Simulation summary

hexagonal hafnium diboride, rhodium atom occupying a hafnium lattice site, 1/8 substitution by SevenNet-l3i5 (machine-learned potential) -> substitution energy 4.1 eV
Ta2CuAl5 in P4/mmm, tetragonal, manganese atom occupying a copper lattice site, 1/4 substitution by MACE-MPA-0 (machine-learned potential) -> substitution energy 0.4 eV
Pd13B2 in P-1, triclinic, platinum atom occupying a palladium lattice site (site 6 of 7), 1/26 substitution by r²SCAN -> substitution energy 0.0 eV
In4Ga4Se7Te in P1, Tl substituting for In (site 1 of 4), 1 in 8 by rev-vdW-DF2 (remark: doubtful: it includes the strain energy of another functional's geometry) -> substitution energy 0.7 eV
ordered V3W0.5Mo0.5 in Amm2, orthorhombic, manganese atom occupying a molybdenum lattice site, 1/4 substitution by r2SCAN+rVV10 (remark: doubtful: it includes the strain energy of another functional's geometry) -> substitution energy 0.1 eV
In3Se2S2 in R3m, rhombohedral, nitrogen atom occupying a sulfur lattice site (site 1 of 2), 1/8 substitution by r2SCAN+D3(BJ)-ATM+SOC (remark: doubtful: it includes the strain energy of another functional's geometry) -> substitution energy 1.3 eV
ScAlO3 perovskite in Pnma, P substituting for Al, 1 in 8 by HSE -> substitution energy 7.3 eV
ZrCuGe in Pnma, orthorhombic, hafnium atom occupying a zirconium lattice site, 1/8 substitution by GGA-PBEsol -> substitution energy 0.3 eV
Sc2GeS in R-3m, rhombohedral, arsenic atom occupying a sulfur lattice site, 1/7 substitution by MACE-MPA-0 (machine-learned potential) -> substitution energy 1.3 eV
Ba3ScHf2O9 in P-3m1, trigonal, tin atom occupying a hafnium lattice site, 1/4 substitution by r2SCAN+SOC (remark: doubtful: it includes the strain energy of another functional's geometry) -> substitution energy 5.7 eV
HfTa5N6 in P-3m1, trigonal, carbon atom occupying a nitrogen lattice site (site 3 of 3), 1/24 substitution by r²SCAN -> substitution energy 1.3 eV
CaLa2ZrO6 in R3, rhombohedral, cerium atom occupying a lanthanum lattice site (site 2 of 2), 1/6 substitution by GGA-PBEsol -> substitution energy 0.7 eV
L12 PdCu3, magnesium atom occupying a palladium lattice site, 1/8 substitution by GGA-PBEsol -> substitution energy 0.0 eV
cadmium diarsenide (CdAs2) in I4122, tetragonal, tungsten atom occupying a cadmium lattice site, 1/8 substitution by AM05 (remark: doubtful: it includes the strain energy of another functional's geometry) -> substitution energy 3.8 eV
NiAl2O4 in I41/amd, Mn substituting for Ni, 1 in 4 by GGA-PBEsol -> substitution energy -1.8 eV
Mn2CoB2 in Cmmm, orthorhombic, nickel atom occupying a cobalt lattice site, 1/6 substitution by HSE -> substitution energy -0.3 eV
Y3InO in P63/mmc, hexagonal, selenium atom occupying an oxygen lattice site, 1/6 substitution by GGA-PBEsol -> substitution energy 4.4 eV
AuAl7 in Fm-3m, cubic, zinc atom occupying an aluminum lattice site (next to 12 Al), 1/56 substitution by vdW-DF2 -> substitution energy 0.2 eV
stannite Cu2ZnGeTe4, mercury atom occupying a copper lattice site, 1/8 substitution by HSE (remark: doubtful: it includes the strain energy of another functional's geometry) -> substitution energy 0.8 eV
V3Co in Pm-3n, cubic, ruthenium atom occupying a vanadium lattice site, 1/24 substitution by SG4 (remark: doubtful: it includes the strain energy of another functional's geometry) -> substitution energy 0.0 eV
Y3ZnAl2 in P4/mmm, tetragonal, gallium atom occupying an aluminum lattice site, 1/8 substitution by GGA-PBEsol -> substitution energy -0.4 eV
lutetium fluoride (LuF3) in Pm-3m, cubic, oxygen atom occupying a fluorine lattice site, 1/24 substitution by SevenNet-l3i5 (machine-learned potential) -> substitution energy 4.3 eV
SrRh2B2 in Fddd, orthorhombic, oxygen atom occupying a boron lattice site, 1/12 substitution by OFR2 (remark: doubtful: it includes the strain energy of another functional's geometry) -> substitution energy -0.3 eV
Hf4ZnN3 in P63/mmc, hexagonal, cadmium atom occupying a zinc lattice site, 1/6 substitution by r²SCAN -> substitution energy 0.3 eV
double perovskite Ba2CoReO6, cadmium atom occupying a cobalt lattice site, 1/4 substitution by r2SCAN+rVV10 (remark: not the ground state) -> substitution energy 0.5 eV
In3AlSb4 in I-42m, Ga substituting for In (site 2 of 2), 1 in 12 by r²SCAN -> substitution energy 0.1 eV
HfTi5N5 in C2/m, monoclinic, tungsten atom occupying a hafnium lattice site, 1/4 substitution by MACE-MPA-0 (machine-learned potential) -> substitution energy 2.7 eV
IrIn6 in P4/mmm, Ag substituting for Ir, 1 in 4 by r2SCAN+rVV10 (remark: doubtful) -> substitution energy 0.8 eV
MoPt6Ni5 in Cmmm, orthorhombic, iron atom occupying a platinum lattice site (next to 2 Mo, 6 Ni and 4 Pt), 1/18 substitution by SevenNet-0 (machine-learned potential) -> substitution energy 0.0 eV
NiAs-type titanium monoselenide, palladium atom occupying a titanium lattice site, 1/18 substitution by PET-OMat-S (machine-learned potential) -> substitution energy 1.4 eV
ScZrAl in I4mm, tetragonal, hafnium atom occupying a zirconium lattice site, 1/9 substitution by GGA-PBEsol -> substitution energy 0.1 eV
Si8C7Ge in Amm2, orthorhombic, boron atom occupying a carbon lattice site (site 1 of 4), 1/14 substitution by PET-MAD-S 1.6 (machine-learned potential) -> substitution energy 1.0 eV